Simulation summary

DFT (r2SCAN) gives an In atom (bonded to 4 O; 3.47 Å from the defect) at an O vacancy holding one H (charge +1; as H on metal; the missing O was bonded to 1 In, 1 Ga and 1 Zn; nearest metals Zn at 1.9 Å, In at 2.1 Å, Ga at 2.7 Å, Zn at 3.4 Å and Zn at 3.4 Å) in low-density amorphous structure of InGaZnO4 at 5.53 grams per cubic centimetre (remark: not checked against measurements; a learned potential made the glass; includes a lasting rearrangement of the glass; without the cell's charged background, about 0.2 eV higher per unit of positive charge; with the core hole its sign may differ) an initial-state In 1s binding-energy shift (relative to its element's mean in the defect-free film) of 0.09 eV and an initial-state In 1s binding-energy shift (relative to the same atom without the defect) of -0.15 eV.
transition-state theory on rev-vdW-DF2//r2SCAN+rVV10 gives the etch step (*O)3SiF + H2O(g) → (*O)2SiF(OH) + *OH (H2O breaking the Si-O back bond) on amorphous SiO2 with 1.4 free OH per nm² (at the Si that starts bonded to F at 1.58, O at 1.62, O at 1.64 and O at 1.66 Å, whose 1.66 Å bond breaks, 1.45 nm² cell) (remark: r2SCAN+rVV10 missed its lab check on barriers; a higher saddle may lie on the way; one patch of a glass that a learned potential made; one site of one small amorphous model; the surface is metastable, as it has a lower form) a log10 of the rate of crossing the barrier in s⁻¹ (from the gas at 1 Torr, per free site, 250 °C) of 1.3, a log10 of the rate of crossing the barrier in s⁻¹ (from the gas at 1 Torr, per free site, 600 °C) of 1.6, a log10 of the rate constant of crossing the barrier in s⁻¹ (from the adsorbed state, 25 °C) of 0.7, a log10 of the rate constant of crossing the barrier in s⁻¹ (from the adsorbed state, 250 °C) of 5.5 and a log10 of the rate constant of crossing the barrier in s⁻¹ (from the adsorbed state, 600 °C) of 7.9.